Relaxed structures from a DFT study of the reaction Ni(CO)4* → Ni(CO)3* + CO* on Ni/Si-terminated NiSi(111) precovered with 3.5 CH3 per nm²

They can include metastable forms and reference structures, such as a clean host or a free molecule. Learned potentials proposed many of the starting structures, and made any amorphous part.

A slab (C4H12Ni42Si48), relaxed in rev-vdW-DF2 with the first 51 atoms held:
106
Lattice="12.2077 0 0 -3.6401 9.4845 0 0 0 27.5" pbc="T T F"
Si 10.925 0.632 6
Si 5.643 3.794 6
Si 0.36 6.955 6
Ni 10.224 2.833 6.214
Ni 4.942 5.995 6.214
Ni -0.341 9.156 6.214
Si 5.426 0.475 6.349
Si 0.144 3.637 6.349
Si 7.069 6.798 6.349
Si 1.746 1.488 6.425
Si 8.671 4.65 6.425
Si 3.389 7.811 6.425
Ni 3.874 2.291 6.56
Ni -1.409 5.453 6.56
Ni 5.516 8.614 6.56
Si 8.455 1.331 6.774
Si 3.172 4.492 6.774
Si -2.11 7.654 6.774
Ni 6.365 2.25 7.511
Ni 1.083 5.412 7.511
Ni 8.008 8.573 7.511
Ni -0.119 1.743 7.78
Ni 6.806 4.905 7.78
Ni 1.523 8.066 7.78
Si 9.998 2.662 8.517
Si 4.716 5.824 8.517
Si -0.567 8.985 8.517
Ni 2.372 1.702 8.731
Ni 9.297 4.863 8.731
Ni 4.015 8.025 8.731
Si 6.102 0.357 8.942
Si 4.499 2.505 8.866
Si 0.82 3.518 8.942
Si -0.783 5.667 8.866
Si 7.745 6.68 8.942
Si 6.142 8.828 8.866
Ni 8.229 1.16 9.077
Ni 2.947 4.321 9.077
Ni -2.336 7.483 9.077
Si 0.603 0.2 9.291
Si 7.528 3.361 9.291
Si 2.246 6.522 9.291
Ni 10.721 1.119 10.028
Ni 5.438 4.28 10.028
Ni 0.156 7.441 10.028
Ni 4.236 0.612 10.296
Ni -1.046 3.773 10.296
Ni 5.879 6.934 10.296
Si 2.147 1.531 11.033
Si 9.072 4.692 11.033
Si 3.789 7.854 11.033
Ni 6.716 0.568 11.231
Ni 1.44 3.737 11.207
Ni 8.363 6.902 11.272
Si 8.857 1.367 11.433
Si 3.576 4.504 11.417
Si -0.112 5.548 11.45
Si -1.695 7.7 11.432
Si 6.812 8.713 11.406
Si 5.166 2.376 11.481
Ni 7.312 3.161 11.54
Ni 0.41 0.052 11.623
Ni 2.024 6.342 11.577
Si -0.309 2.24 11.756
Si 6.595 5.379 11.802
Si 1.317 8.552 11.762
Ni 4.48 6.302 12.539
Ni 2.842 0 12.657
Ni 9.726 3.091 12.737
Ni -1.995 5.754 12.81
Ni 4.936 8.958 12.828
Ni 3.272 2.615 12.864
Si 6.544 0.297 13.613
Si 1.249 3.519 13.568
Si 8.204 6.552 13.648
Ni 7.411 8.778 13.576
Ni 5.754 2.563 13.676
Ni 0.44 5.699 13.665
Si 7.809 3.465 13.835
Ni -0.441 1.817 13.897
Si 2.576 6.355 13.944
Ni 1.168 8.165 13.917
Si 4.175 4.393 14.023
Ni 6.33 5.118 14.018
Si -1.052 7.523 13.996
Si 9.568 1.091 14.148
Si -2.687 9.369 14.108
Si 5.826 7.308 14.2
Si 4.219 0.96 14.305
Si -1.12 4.13 14.306
C 0.738 0.888 15.758
H -0.084 1.664 15.768
C 9.077 1.084 16.003
H 1.64 1.407 16.095
C 4.085 0.974 16.206
H 8.119 1.589 16.196
C -1.474 4.299 16.167
H 8.983 0.03 16.312
H 9.739 3.906 16.422
H -1.439 5.365 16.436
H 0.401 0.154 16.509
H 3.451 0.16 16.588
H 5.097 0.84 16.614
H 9.854 1.558 16.621
H 3.7 1.943 16.564
H -0.718 3.771 16.768
